Computed values

1. (100) tetragonal NbRuO4 surface [I41md], terminated by O over O and Ru2Nb2O4: DFT-r2SCAN sphere-integrated magnetisation of the outermost ruthenium atoms 0.61 μB